Computed values

Compound  Space group  Case  Method  Result
Nb0.381Pt0.619Se2  P-3m1, #164  statistically disordered mixed crystal  r²SCAN+rVV10  mixing energy per atom (ΔE_mix) 47.4 meV/atom; regular-solution coefficient of the mixing energy 0.603 eV per shared site; density ρ 7.73 g/cc; excess volume over the linear Vegard interpolation between end members 4.1 %
CaSn0.5Zr0.5O3  Pnma  random alloy  r2SCAN meta-GGA  mixing energy per atom (ΔE_mix) -3.5 meV/atom; regular-solution coefficient of the mixing energy -0.069 eV per shared site; density ρ 5.07 g/cc; excess volume over the linear Vegard interpolation between end members 0.1 %
Ca2Ni0.25Co0.75WO6  P2_1/c, #14  statistically disordered mixed crystal  r²SCAN+U  mixing energy per atom (ΔE_mix) 0.2 meV/atom; regular-solution coefficient of the mixing energy 0.008 eV per shared site; density ρ 5.99 g/cc; excess volume over the linear Vegard interpolation between end members 0.0 %
SnSe0.9S0.1  Pnma, #62  statistically disordered mixed crystal  r²SCAN+rVV10  mixing energy per atom (ΔE_mix) 1.4 meV/atom; regular-solution coefficient of the mixing energy 0.032 eV per shared site; density ρ 5.94 g/cc; excess volume over the linear Vegard interpolation between end members 0.3 %
Cu2ZnGe0.625Sn0.375S4  I-42m, #121  statistically disordered mixed crystal  r2SCAN meta-GGA  mixing energy per atom (ΔE_mix) 2.8 meV/atom; regular-solution coefficient of the mixing energy 0.097 eV per shared site; density ρ 4.49 g/cc; excess volume over the linear Vegard interpolation between end members 0.0 %
Sr2Ru0.267Rh0.733O4  I4/mmm  random alloy  r2SCAN meta-GGA  mixing energy per atom (ΔE_mix) -21.5 meV/atom; regular-solution coefficient of the mixing energy -0.770 eV per shared site; net spin magnetic moment per atom 0.18 μB per atom; density ρ 5.90 g/cc; excess volume over the linear Vegard interpolation between end members 0.5 %
Y0.25Sc0.75AlO3  Pnma, #62  statistically disordered mixed crystal  r2SCAN meta-GGA  mixing energy per atom (ΔE_mix) 13.4 meV/atom; regular-solution coefficient of the mixing energy 0.356 eV per shared site; density ρ 4.56 g/cc; excess volume over the linear Vegard interpolation between end members 0.3 %
NbVCAs  P6_3/mmc, #194  statistically disordered mixed crystal  r2SCAN meta-GGA  mixing energy per atom (ΔE_mix) 36.3 meV/atom; regular-solution coefficient of the mixing energy 0.290 eV per shared site; density ρ 7.29 g/cc; excess volume over the linear Vegard interpolation between end members 0.9 %
Nb1.333Ti3.667Te4  I4/m, #87  statistically disordered mixed crystal  r2SCAN meta-GGA  mixing energy per atom (ΔE_mix) -6.4 meV/atom; regular-solution coefficient of the mixing energy -0.059 eV per shared site; density ρ 6.51 g/cc; excess volume over the linear Vegard interpolation between end members -1.7 %
Mn3.75V1.25SiB2  I4/mcm  random alloy  r2SCAN meta-GGA  mixing energy per atom (ΔE_mix) 10.2 meV/atom; regular-solution coefficient of the mixing energy 0.087 eV per shared site; net spin magnetic moment per atom 0.89 μB per atom; density ρ 6.37 g/cc; excess volume over the linear Vegard interpolation between end members 0.4 %
MgSe0.75Te0.25  P6_3mc, #186  statistically disordered mixed crystal  r²SCAN+rVV10  mixing energy per atom (ΔE_mix) 12.4 meV/atom; regular-solution coefficient of the mixing energy 0.132 eV per shared site; density ρ 3.46 g/cc; excess volume over the linear Vegard interpolation between end members -0.2 %
PbSe0.257Po0.743  Fm-3m  random alloy  r²SCAN+rVV10  mixing energy per atom (ΔE_mix) 19.9 meV/atom; regular-solution coefficient of the mixing energy 0.209 eV per shared site; density ρ 9.19 g/cc; excess volume over the linear Vegard interpolation between end members 1.0 %
ScNi0.762Pt0.238Sn  P-62m, #189  statistically disordered mixed crystal  r2SCAN meta-GGA  mixing energy per atom (ΔE_mix) 4.9 meV/atom; regular-solution coefficient of the mixing energy 0.080 eV per shared site; density ρ 7.81 g/cc; excess volume over the linear Vegard interpolation between end members 0.3 %
CuIn0.1Sc0.9O2  R-3m  random alloy  r2SCAN meta-GGA  mixing energy per atom (ΔE_mix) 5.4 meV/atom; regular-solution coefficient of the mixing energy 0.241 eV per shared site; density ρ 4.78 g/cc; excess volume over the linear Vegard interpolation between end members 0.1 %
Ta3.75W1.25Si3  I4/mcm, #140  statistically disordered mixed crystal  r2SCAN meta-GGA  mixing energy per atom (ΔE_mix) -11.3 meV/atom; regular-solution coefficient of the mixing energy -0.096 eV per shared site; density ρ 13.4 g/cc; excess volume over the linear Vegard interpolation between end members -0.1 %
Ba0.938Ru0.062O  Fm-3m  random alloy  r2SCAN meta-GGA  mixing energy per atom (ΔE_mix) 29.2 meV/atom; regular-solution coefficient of the mixing energy 0.998 eV per shared site; net spin magnetic moment per atom 0.06 μB per atom; density ρ 6.04 g/cc; excess volume over the linear Vegard interpolation between end members 1.3 %
Sn0.75Ge0.25S  Pnma, #62  statistically disordered mixed crystal  r²SCAN+rVV10  mixing energy per atom (ΔE_mix) 5.1 meV/atom; regular-solution coefficient of the mixing energy 0.054 eV per shared site; density ρ 4.86 g/cc; excess volume over the linear Vegard interpolation between end members 0.4 %
SrMo0.75W0.25O4  I4_1/a, #88  statistically disordered mixed crystal  r2SCAN meta-GGA  mixing energy per atom (ΔE_mix) 0.0 meV/atom; regular-solution coefficient of the mixing energy 0.002 eV per shared site; density ρ 5.10 g/cc; excess volume over the linear Vegard interpolation between end members 0.0 %
Sr0.25Ca0.75WO4  I41/a  random alloy  r2SCAN meta-GGA  mixing energy per atom (ΔE_mix) 4.8 meV/atom; regular-solution coefficient of the mixing energy 0.152 eV per shared site; density ρ 6.19 g/cc; excess volume over the linear Vegard interpolation between end members 0.1 %
Y0.375Gd0.625TaO4  C2/c, #15  statistically disordered mixed crystal  r2SCAN meta-GGA  mixing energy per atom (ΔE_mix) 0.7 meV/atom; regular-solution coefficient of the mixing energy 0.018 eV per shared site; density ρ 8.34 g/cc; excess volume over the linear Vegard interpolation between end members 0.0 %
Ni0.375Mg0.625TiO3  R-3  random alloy  r²SCAN+U  mixing energy per atom (ΔE_mix) -1.1 meV/atom; regular-solution coefficient of the mixing energy -0.024 eV per shared site; density ρ 4.33 g/cc; excess volume over the linear Vegard interpolation between end members 0.0 %
Ga1.5V0.5O3  R-3c, #167  statistically disordered mixed crystal  r²SCAN+U  mixing energy per atom (ΔE_mix) 13.9 meV/atom; regular-solution coefficient of the mixing energy 0.186 eV per shared site; net spin magnetic moment per atom 0.00 μB per atom; density ρ 6.03 g/cc; excess volume over the linear Vegard interpolation between end members 0.4 %
V0.5Nb0.5As2  C2/m, #12  statistically disordered mixed crystal  r2SCAN meta-GGA  mixing energy per atom (ΔE_mix) 19.0 meV/atom; regular-solution coefficient of the mixing energy 0.228 eV per shared site; density ρ 7.15 g/cc; excess volume over the linear Vegard interpolation between end members 0.4 %
Bi1.5Sb0.5Se3  Pnma, #62  statistically disordered mixed crystal  r²SCAN+rVV10  mixing energy per atom (ΔE_mix) 0.6 meV/atom; regular-solution coefficient of the mixing energy 0.008 eV per shared site; density ρ 7.17 g/cc; excess volume over the linear Vegard interpolation between end members 0.2 %